Formula & Case & Theory & Remark & Result \\
\hline
amorphous Ga-Zn-O with Ga:Zn = 1:5 & O atom (bonded to 1 Ga and 3 Zn; 2.91 Å from the defect) at an O vacancy holding one H (charge -1; as H on metal; the missing O was bonded to 2 Ga and 1 Zn; nearest metals Ga at 1.7 Å, Zn at 1.8 Å, Ga at 2.5 Å, Zn at 3.1 Å and Zn at 3.3 Å) & r²SCAN & such values missed their lab check; a learned potential made the glass; metals trap two of the electrons, and in HSE06 such forms are almost never as stable as charge +1 & ¹⁷O QCC (C_Q) 2.57 MHz; electric field gradient asymmetry parameter 0.68 \\
amorphous In-Ga-Zn oxide (In:Ga:Zn = 1:1:2) & O atom (bonded to 1 In, 1 Ga and 1 Zn at 1.83 to 2.11 Å), defect-free, quenched sample 5 & r²SCAN with semicore states & such values missed their lab check; a learned potential made the glass & ¹⁷O QCC (C_Q) 4.42 MHz \\
amorphous InGaZnO4 of low density (4.75 g/cm³) & O atom (bonded to 2 In and 1 Ga; 3.94 Å from the defect) at interstitial H (charge -1; as a hydroxyl; nearest metals Zn at 2.3 Å, In at 2.6 Å, In at 2.7 Å, In at 2.8 Å and Ga at 2.9 Å) & r²SCAN & such values missed their lab check; a learned potential made the glass; metals trap two of the electrons, and in HSE06 such forms are almost never as stable as charge +1; includes a lasting rearrangement of the glass & ¹⁷O QCC (C_Q) 4.22 MHz; electric field gradient asymmetry parameter 0.56 \\
amorphous In-Ga-O with In:Ga = 3:1 & O atom (bonded to 3 In and 1 Ga; 3.87 Å from the defect) at interstitial H (charge +1; as a hydroxyl; nearest metals In at 2.6 Å, In at 2.7 Å, In at 2.8 Å, Ga at 2.9 Å and In at 3.5 Å) & HSE06 on r²SCAN geometries & such values missed their lab check; a learned potential made the glass & ¹⁷O QCC (C_Q) -2.87 MHz \\
amorphous indium gallium zinc oxide with an atomic ratio of In:Ga:Zn = 10:1:1 & O atom (bonded to 4 In; 3.49 Å from the defect) at interstitial H (charge +1; as a hydroxyl; nearest metals In at 2.5 Å, In at 2.7 Å, Zn at 2.7 Å, In at 2.9 Å and In at 3.1 Å) & LAK on r²SCAN geometries & such values missed their lab check; a learned potential made the glass & ¹⁷O QCC (C_Q) -2.32 MHz \\
amorphous indium gallium zinc oxide with an atomic ratio of In:Ga:Zn = 1:3:2 & O atom (bonded to 1 Ga and 2 Zn; 3.65 Å from the defect) at interstitial H (charge +1; as a hydroxyl; nearest metals Zn at 2.4 Å, Zn at 2.5 Å, In at 2.6 Å, Ga at 2.6 Å and In at 2.7 Å) & r²SCAN & such values missed their lab check; a learned potential made the glass & ¹⁷O QCC (C_Q) 3.74 MHz; electric field gradient asymmetry parameter 0.72 \\
amorphous indium gallium zinc oxide with an atomic ratio of In:Ga:Zn = 1:1:4 & O atom (bonded to 1 Ga and 3 Zn; 2.67 Å from the defect) at an O vacancy (charge +2; the missing O was bonded to 1 In and 3 Zn; nearest metals Zn at 2.4 Å, Zn at 2.4 Å, Zn at 2.4 Å, In at 2.6 Å and Zn at 3.1 Å) & r²SCAN & such values missed their lab check; a learned potential made the glass; includes a lasting rearrangement of the glass & ¹⁷O QCC (C_Q) 1.59 MHz; electric field gradient asymmetry parameter 0.81 \\
amorphous indium gallium zinc oxide with an atomic ratio of In:Ga:Zn = 2:1:1 & O atom (bonded to 2 In, 1 Ga and 1 Zn at 1.91 to 2.26 Å), defect-free quenched configuration #5 & HSE06 on r²SCAN geometries & such values missed their lab check; a learned potential made the glass; the sign means little, as η is near 1 & ¹⁷O QCC (C_Q) -2.34 MHz \\
amorphous indium gallium zinc oxide with an atomic ratio of In:Ga:Zn = 3:1:2 & O atom (bonded to 3 In and 1 Zn; 3.35 Å from the defect) (the lower in coupling of 2 such) at interstitial H (charge -1; as a hydroxyl; nearest metals Zn at 2.4 Å, Zn at 2.4 Å, Zn at 2.5 Å, In at 2.8 Å and In at 2.9 Å) & r²SCAN & such values missed their lab check; a learned potential made the glass; metals trap two of the electrons, and in HSE06 such forms are almost never as stable as charge +1 & ¹⁷O QCC (C_Q) -2.92 MHz; electric field gradient asymmetry parameter 0.67 \\
amorphous Ga-Zn-O with Ga:Zn = 1:1 & O atom (bonded to 3 Ga at 1.82 to 1.90 Å), defect-free quenched configuration #2 & r²SCAN & such values missed their lab check; a learned potential made the glass & ¹⁷O QCC (C_Q) 5.97 MHz; electric field gradient asymmetry parameter 0.41 \\
amorphous In-Zn-O with In:Zn = 1:1 & O atom (neighbours Zn at 2.00 Å (which has 4 O), Zn at 2.02 Å (4 O), Zn at 2.09 Å (4 O), In at 2.20 Å (6 O); 3.44 Å from the defect) at an O vacancy (charge 0; the missing O was bonded to 1 In and 3 Zn; nearest metals In at 1.7 Å, Zn at 1.7 Å, Zn at 1.7 Å, Zn at 2.6 Å and Zn at 3.3 Å) & r²SCAN & such values missed their lab check; a learned potential made the glass & ¹⁷O QCC (C_Q) 2.79 MHz; electric field gradient asymmetry parameter 0.66 \\
amorphous indium gallium zinc oxide with an atomic ratio of In:Ga:Zn = 2:2:1 & O atom (bonded to 1 In, 1 Ga and 1 Zn at 1.88 to 2.08 Å), defect-free quenched configuration #1 & LAK on r²SCAN geometries & such values missed their lab check; a learned potential made the glass & ¹⁷O QCC (C_Q) 3.22 MHz \\
amorphous indium gallium zinc oxide with an atomic ratio of In:Ga:Zn = 1:4:1 & O atom (bonded to 1 In and 2 Ga at 1.80 to 2.14 Å), defect-free quenched configuration #1 & LAK on r²SCAN geometries & such values missed their lab check; a learned potential made the glass & ¹⁷O QCC (C_Q) 5.04 MHz \\
amorphous indium gallium zinc oxide with an atomic ratio of In:Ga:Zn = 2:3:1 & O atom (bonded to 2 In and 1 Ga at 1.86 to 2.12 Å), defect-free quenched configuration #2 & r²SCAN with semicore states & such values missed their lab check; a learned potential made the glass & ¹⁷O QCC (C_Q) 5.20 MHz \\
amorphous indium gallium zinc oxide with an atomic ratio of In:Ga:Zn = 2:1:2 & O atom (bonded to 3 In at 2.12 to 2.18 Å), defect-free quenched configuration #1 & HSE06 on r²SCAN geometries & such values missed their lab check; a learned potential made the glass & ¹⁷O QCC (C_Q) 5.35 MHz \\
amorphous In-Zn oxide (In:Zn = 1:3) & O atom (bonded to 1 In and 2 Zn; 3.24 Å from the defect) at an O vacancy holding one H (charge -1; as H on metal; the missing O was bonded to 1 In and 3 Zn; nearest metals Zn at 2.0 Å, Zn at 2.1 Å, Zn at 2.4 Å, In at 2.5 Å and Zn at 3.1 Å) & HSE06 on r²SCAN geometries & such values missed their lab check; a learned potential made the glass; it may ionize in a larger cell; metals trap two of the electrons, and in HSE06 such forms are almost never as stable as charge +1; includes a lasting rearrangement of the glass & ¹⁷O QCC (C_Q) 4.52 MHz \\
amorphous Ga-Zn oxide (Ga:Zn = 1:2) & O atom (bonded to 2 Ga and 1 Zn at 1.83 to 1.97 Å), defect-free, quenched sample 2 & r²SCAN & such values missed their lab check; a learned potential made the glass & ¹⁷O QCC (C_Q) 3.94 MHz; electric field gradient asymmetry parameter 0.66 \\
Ga2O3 in the amorphous phase & O atom (bonded to 3 Ga; to 4 Ga without the defect; 2.02 Å from the defect) at an O vacancy (charge +2; the missing O was bonded to 3 Ga; nearest metals Ga at 2.2 Å, Ga at 2.3 Å, Ga at 2.7 Å, Ga at 3.3 Å and Ga at 3.8 Å) & r²SCAN & such values missed their lab check; a learned potential made the glass & ¹⁷O QCC (C_Q) 4.48 MHz; electric field gradient asymmetry parameter 0.35 \\
amorphous In2O3 & O atom (bonded to 3 In; 2.82 Å from the defect) at an O vacancy (charge 0; the missing O was bonded to 3 In; nearest metals In at 1.5 Å, In at 2.0 Å, In at 2.3 Å, In at 3.4 Å and In at 3.6 Å) & LAK on r²SCAN geometries & such values missed their lab check; a learned potential made the glass; it may ionize in a larger cell & ¹⁷O QCC (C_Q) 4.07 MHz \\
amorphous In-Ga-O with In:Ga = 1:1 & O atom (bonded to 3 In; to 4 In without the defect; 2.58 Å from the defect) at an O vacancy holding one H (charge +1; as H on metal; the missing O was bonded to 4 In; nearest metals In at 2.2 Å, In at 2.3 Å, In at 2.4 Å, In at 2.5 Å and In at 3.7 Å) & LAK on r²SCAN geometries & such values missed their lab check; a learned potential made the glass & ¹⁷O QCC (C_Q) 3.45 MHz \\
amorphous In-Ga-O with In:Ga = 2:1 & O atom (bonded to 2 In and 1 Ga; to 1 In and 2 Ga without the defect; 3.71 Å from the defect) at an O vacancy (charge 0; the missing O was bonded to 1 In and 2 Ga; nearest metals In at 1.7 Å, Ga at 1.8 Å, Ga at 2.5 Å, Ga at 3.3 Å and In at 3.4 Å) & LAK on r²SCAN geometries & such values missed their lab check; a learned potential made the glass; includes a lasting rearrangement of the glass & ¹⁷O QCC (C_Q) 6.05 MHz \\
amorphous In-Ga-O with In:Ga = 1:2 & O atom (bonded to 1 In and 3 Ga; 3.27 Å from the defect) at an O vacancy (charge +2; the missing O was bonded to 1 In and 2 Ga; nearest metals Ga at 1.7 Å, Ga at 1.9 Å, In at 2.2 Å, In at 3.2 Å and Ga at 3.5 Å) & HSE06 on r²SCAN geometries & such values missed their lab check; a learned potential made the glass & ¹⁷O QCC (C_Q) -2.25 MHz \\
amorphous In-Zn-O with In:Zn = 2:1 & O atom (of a hydroxyl; neighbours In at 2.21 Å (which has 6 O), In at 2.28 Å (6 O); H at 0.967 Å; 0.97 Å from the defect) at an O vacancy holding two H (charge +2; as one H on metal and a hydroxyl; the missing O was bonded to 2 In and 2 Zn; nearest metals In at 2.0 Å, Zn at 2.1 Å, In at 2.7 Å, Zn at 3.3 Å and Zn at 3.4 Å) & LAK on r²SCAN geometries & such values missed their lab check; a learned potential made the glass & ¹⁷O QCC (C_Q) -6.61 MHz; electric field gradient asymmetry parameter 0.34 \\
amorphous In-Ga-Zn oxide (In:Ga:Zn = 3:1:1) & O atom (bonded to 1 In, 2 Ga and 1 Zn at 1.87 to 2.32 Å), defect-free, quenched sample 4 & r²SCAN & such values missed their lab check; a learned potential made the glass & ¹⁷O QCC (C_Q) -2.04 MHz; electric field gradient asymmetry parameter 0.85 \\
amorphous indium gallium zinc oxide with an atomic ratio of In:Ga:Zn = 4:1:1 & O atom (bonded to 3 In and 1 Zn at 2.00 to 2.22 Å), defect-free quenched configuration #3 & r²SCAN with semicore states & such values missed their lab check; a learned potential made the glass & ¹⁷O QCC (C_Q) -1.67 MHz \\
amorphous indium gallium zinc oxide with an atomic ratio of In:Ga:Zn = 1:2:1 & O atom (bonded to 2 In, 1 Ga and 1 Zn; 3.27 Å from the defect) at interstitial H (charge -1; as a hydroxyl; nearest metals Zn at 2.4 Å, Ga at 2.5 Å, Zn at 2.6 Å, Ga at 2.7 Å and Zn at 2.7 Å) & r²SCAN & such values missed their lab check; a learned potential made the glass; it may ionize in a larger cell; metals trap two of the electrons, and in HSE06 such forms are almost never as stable as charge +1; the sign means little, as η is near 1 & ¹⁷O QCC (C_Q) 2.84 MHz; electric field gradient asymmetry parameter 0.95 \\